Computed values

Task: estimate the PBEsol ΔSCF on HSE06 geometries result for a Si atom (bonded to 4 C at 1.78 to 1.93 Å; 2.3 Å from the defect's centre; 4.4 Å into the 4H-SiC from the interface at the Si face (0001) of 4H-SiC) at a Si vacancy (charge -2; 5.8 Å into the 4H-SiC from the interface at the Si face (0001) of 4H-SiC) in a stack of 4H-SiC slab with SiO$_2$-covered polar surfaces (remark: atoms' shifts narrowly missed their lab check; one small model of the interface; the frozen core made Si's shifts 12% too large in test molecules).
Answer: E$_B$(Si 2p, with defect) − E$_B$(Si 2p, same atom without defect) 0.01 eV, contribution of initial-state effects to the silicon 2p XPS shift compared with the same atom without the defect 0.13 eV and contribution of final-state screening to the silicon 2p XPS shift compared with the same atom without the defect -0.12 eV

Q: What does r2SCAN ΔSCF on HSE06 geometries give for a Si atom (bonded to 1 F at 1.58 Å and 3 O at 1.61 Å; bonded to the added F; 5.7 Å into the amorphous SiO2 from the other interface) at a Si dangling bond (backed by three O) with added F (charge 0; 5.6 Å into the amorphous SiO2 from the interface) in a stack of nitrided SiO2 on Si(001) (remark: atoms' shifts narrowly missed their lab check; one small model of the interface; the frozen core made Si's shifts 12% too large in test molecules)?
A: The E$_B$(Si 2p, with defect) − E$_B$(Si 2p, same atom without defect) is 1.02 eV.

Q: What does HSE06 ΔSCF give for a Si atom (bonded to 3 Si at 2.33 to 2.35 Å; 0.0 Å from the defect's centre; 0.5 Å into the Si0.75Ge0.25 from the interface) at a Si dangling bond (backed by three Si, a centre of the Pb family) (charge -1; 0.5 Å into the Si0.75Ge0.25 from the interface) in a stack of SiO2 on Si0.75Ge0.25(110) strained to Si (remark: atoms' shifts narrowly missed their lab check; one small model of the interface; the frozen core made Si's shifts 12% too large in test molecules)?
A: The E$_B$(Si 2p, with defect) − E$_B$(Si 2p, same atom without defect) is -1.53 eV.

Task: estimate the PBEsol ΔSCF on HSE06 geometries result for a Si atom (bonded to 3 Si at 2.35 to 2.48 Å; 2.1 Å from the defect's centre; 2.4 Å into the Si from the interface) at a Si vacancy (charge 0; 3.4 Å into the Si from the interface) in a stack of pseudomorphic Si$_{0.5}$Ge$_{0.5}$ layer on the Si(001) substrate (remark: atoms' shifts narrowly missed their lab check; one small model of the interface; the frozen core made Si's shifts 12% too large in test molecules; includes this model's interface dipole).
Answer: Si 2p binding energy minus its average over interior sites of the Si$_{0.5}$Ge$_{0.5}$ without the defect -0.13 eV, ΔE$_{init}$(Si 2p) relative to the mean binding energy inside defect-free Si$_{0.5}$Ge$_{0.5}$ 0.28 eV and final-state shift ΔE$_{fin}$(Si 2p) relative to the defect-free Si$_{0.5}$Ge$_{0.5}$ interior mean -0.41 eV